First-principles data

Q: What does RPBE//rev-vdW-DF2 give for the reaction Sc(Me-amd)Cp2* → Sc(CH3NC(CH3)NCH2)Cp2* + H* on Al/Sc-terminated Al3Sc(111) (Me-amd: N,N'-dimethylacetamidinate) (remark: this method puts whole depositions too far uphill)?
A: The reaction energy for separately adsorbed reactants and products is 0.17 eV.

Q: What does HSE06 hybrid DFT give for a peroxide-type STH defect (q = +2) in a-Ga2O3 (in a few-Å radius around an O site at the VB edge, original nearest neighbors Ga 1.87 Å, Ga 1.98 Å, Ga 2.07 Å) (remark: a learned potential made the glass; not checked against measurements, and a related check on crystals missed; one site in one model)?
A: The charge-state transition level (0/2+) under the CBM is 2.20 eV and the charge-state transition level (0/2+) referenced to the VBM is 1.24 eV.

Task: estimate the r2SCAN+rVV10 result for a single Ru adatom on Ru(0001) (remark: functionals disagree on its spin).
Answer: distance to the closest Ru atom at the energetically most favorable site 2.38 Å, vertical distance above the outermost atom of the clean surface, at the minimum-energy site 1.74 Å, Bader charge at the preferred adsorption site -0.03 e, absolute value of the Hirshfeld-projected spin moment on the adatom, most stable site 1.16 μ_B and energy in the hcp hollow less that in the fcc hollow -0.401 eV

Task: estimate the ωB97M-V//r2SCAN+rVV10 with a CCSD(T) cluster correction result for the etch step (*O)2SiF(OH) + HF(g) + NH3(g) → (*O)SiF2(OH) + *OH + NH3(g) (HF breaking the Si-O back bond, with NH3 as the proton's relay) on amorphous SiO2 surface with 4.1 OH nm⁻² (starting geometry around one Si atom: Si-F bond of 1.59 Å, Si-O bonds of 1.59, 1.61 and 1.63 Å, in a cell of 1.45 nm²) (remark: r2SCAN+rVV10 missed its lab check on barriers; one patch of a glass that a learned potential made; one site of one small amorphous model; the reference surface relaxed to a lower form; the surface is metastable, as it has a lower form).
Answer: Ea from the adsorbed state 0.49 eV, energy of the TS referenced to the separated reactants -0.83 eV and reverse activation barrier relative to an intermediate 0.33 eV

Q: What does collision theory for hard spheres 5 Å across give for the gas-phase oxidative addition Ir(MeCp) + SiH2Cl2 → Ir(SiH2Cl)(MeCp)Cl (remark: not checked against measurements; no saddle was found, and the real rate may be far lower; needs a change of spin, so may be far slower; may be far slower at low pressure)?
A: The base-10 logarithm of an upper bound to the singlet-path bimolecular rate constant in cm³ molecule⁻¹ s⁻¹ at 100 °C in the high-pressure limit is -9.6, the base-10 logarithm of an upper bound to the singlet-path bimolecular rate constant in cm³ molecule⁻¹ s⁻¹ at 200 °C in the high-pressure limit is -9.5, the base-10 logarithm of an upper bound to the singlet-path bimolecular rate constant in cm³ molecule⁻¹ s⁻¹ at 300 °C in the high-pressure limit is -9.5 and the base-10 logarithm of an upper bound to the singlet-path bimolecular rate constant in cm³ molecule⁻¹ s⁻¹ at 400 °C in the high-pressure limit is -9.5.

Q: What does r2SCAN+rVV10//rev-vdW-DF2 give for the reaction CH2CC* → CHCC* + H* on Al/Rh-terminated RhAl(110) (remark: not checked against measurements)?
A: The reaction energy for separately adsorbed reactants and products is 0.34 eV.

Q: What does DD-PBE0 + transition-state theory with r2SCAN prefactors give for an O vacancy in amorphous In-Ga-Zn oxide (In:Ga:Zn = 1:3:6) (mean over samples) (remark: a learned potential made the glass; not checked against measurements)?
A: The common logarithm of the defect's diffusion coefficient in cm² s⁻¹, charge state +2, 100 °C is -22.2, the common logarithm of the defect's diffusion coefficient in cm² s⁻¹, charge state +2, 200 °C is -17.8, the common logarithm of the defect's diffusion coefficient in cm² s⁻¹, charge state +2, 300 °C is -14.9 and the common logarithm of the defect's diffusion coefficient in cm² s⁻¹, charge state +2, 400 °C is -12.9.

Task: estimate the HSE06-D3(BJ)//r2SCAN+rVV10 result for the etch step (*Ge)(*Si)SiF2 + HF(g) → (*Si)SiF3 + *GeH (HF breaking the Si-Ge back bond; once the site has reacted with 1 F2) on F-terminated Si0.5Ge0.5(100)-(2×1) surface with one F per dimer atom (site with one Si initially bonded to two F (1.59, 1.59 Å), one Si (2.34 Å) and one Ge (2.38 Å), cell area 1.22 nm²) (remark: not checked against measurements; one random arrangement of the alloy).
Answer: adsorption energy before reaction (negative if bound) -0.42 eV and reaction energy relative to the separated reactants -0.84 eV

Q: What does r2SCAN+rVV10 give for an O vacancy near the interface of amorphous HfO2 on monolayer WSe2 (2.0 Å into the amorphous HfO2 from interface 1, total charge +2, reaction: H in the O vacancy + H on a nearby anion → the vacancy + H2) (remark: one path at one site in one model; the reactants have a lower arrangement; not checked against measurements)?
A: The activation barrier in the forward direction is 0.92 eV and the energy difference between final and initial states, E_f − Ei is 0.68 eV.

Q: What does r2SCAN + Boltzmann transport with a constant mean free path give for Ir2Y5 [No. 15] (r²SCAN geometry, b < c < a setting) (remark: this method missed its lab check; the bands' parts of the mean Hall coefficient nearly cancel, so unequal scattering could change even its sign)?
A: The Hall carrier density at 295 K from the absolute value of the average Hall coefficient is 2.55 ×10²² cm⁻³ and the Hall mobility μH at 295 K per nanometer of mean free path is 0.789 cm²/Vs.

Q: What does GGA-PBEsol give for zinc blende AlN with In on 8.33% of the cation sites (stress-free, one quasi-random Al44In4N48 cell) (remark: not checked against measurements)?
A: The E − Ewz is 36.3 meV per formula unit.

Q: What does r2SCAN-D4//ωB97X-D3(BJ) give for gaseous CrBr4 (name: chromium tetrabromide) (remark: not checked against measurements; the double hybrid and the other functionals disagree)?
A: The ionisation energy (vertical) is 9.29 eV.

Task: estimate the rev-vdW-DF2 result for surface-bound NH2 on aluminum-terminated θ-CuAl2(001) (remark: this method missed its lab check).
Answer: E_f (vs. NH3(g), H2(g)) -1.25 eV

Q: What does PBE0-D3(BJ)//ωB97X-D3(BJ) give for gaseous Mn(CO)4 (name: tetracarbonylmanganese) (remark: a ground state's spin is unsure)?
A: The ΔE_elec (quartet − doublet) is 0.27 eV.

Q: What does HSE06 hybrid DFT give for polar orthorhombic (Pca21) ZrO2 with 12.5% Ce on the cation sites, the dopants filling adjacent cation planes in turn, normal to the b axis (fully relaxed Zr28Ce4O64 supercell) (remark: not checked against measurements)?
A: The bulk modulus (Voigt–Reuss–Hill average) is 203 GPa and the arithmetic mean of the Voigt and Reuss shear moduli is 98 GPa.

Q: What does r2SCAN + a Boltzmann size-effect model give for D022 Pd3Nb [No. 139] (J ∥ [1-10] on (111), single crystal, Fuchs-Sondheimer-type diffuse surfaces with p = 0) (remark: not checked against measurements; its bulk resistivity comes from a calculation that missed its lab check)?
A: The resistivity at 295 K for a film thickness of 5 nm is 25.5 μΩ cm, the resistivity at 295 K for a film thickness of 10 nm is 18.5 μΩ cm and the resistivity at 295 K for a film thickness of 20 nm is 14.8 μΩ cm.